| crystal | symmetry | case | theory | remark | result |
|---|---|---|---|---|---|
| LaPd4Hg | F-43m | - | revTPSS | - | density of states within about 0.4 eV of the Fermi level 0.407 states/eV per atom |
| rocksalt potassium hydride | - | - | DFT (PBEsol) | - | theoretical widest gap near the Fermi level 3.249 eV; theoretical gap between filled and empty levels 3.249 eV |
| Fe$_4$CoAl | P4/mmm | - | EAM (force field) | doubtful: it relaxed to a cell whose proportions differ from the given one's by over 8% | elastic constant C44 99.59 GPa; Poisson's ratio (Hill average) 0.311; longitudinal speed of sound in a polycrystal 5.876 km/s; transverse speed of sound in a polycrystal 3.075 km/s; elastic Debye temperature 446.1 K |
| Fe5Co4Pd | P4/m | (101) surface, 10.4 Å film | hybrid DFT (HSE06) | - | net magnetic moment 2.40 μB/atom |
| Hf$_2$CSe MAX phase | - | V$_{\mathrm{Hf}}^{0}$, periodic cell with 32 atoms | HSEsol | - | density of states within about 0.4 eV of the Fermi level 0.178 states/eV per atom |
| Ti3VTe8 | R-3m | - | HSE06+D3(BJ) | - | largest spin moment on one atom 1.922 μB |
| TiNi$_3$Si$_4$ | Pmc2$_1$ | - | DFT (PBEsol) | - | density of states within about 0.4 eV of the Fermi level 0.443 states/eV per atom |
| Au$_8$Ag$_3$ | C2/m | - | PET-OMat-S (machine-learned potential) | without LO-TO splitting | highest zone-center phonon frequency 140 cm-1 |
| GdNbO$_4$ (gadolinium niobate) | C2/c | (010) surface plane, 5.5 Å thick | PBEsol+SOC | - | ionization energy 7.03 eV |
| V$_2$GaC | P6$_3$/mmc | Sb$_{\mathrm{Ga}}$, 1 of 8 replaced | DFT (r2SCAN) | - | lattice constant a 2.941 Å; lattice constant c 12.76 Å; mean distance from the doped site to its 12 nearest neighbours 2.832 Å; change in volume per atom 1.434 % |
| wolframite-type magnesium molybdate | - | In$_{\mathrm{Mg}}$, 1 of 4 replaced | DFT (r2SCAN) | - | lattice constant a 4.733 Å; lattice constant b 5.721 Å; lattice constant c 4.949 Å; mean distance from the doped site to its 6 nearest neighbours 2.157 Å; change in volume per atom 2.828 % |
| Hf$_3$TaFe$_4$ | P4/mmm | Hf$_{\mathrm{Fe}}^{0}$ (14-fold site), 32-atom supercell, elemental reference states | DFT (PBEsol) | - | formation energy 2.27 eV |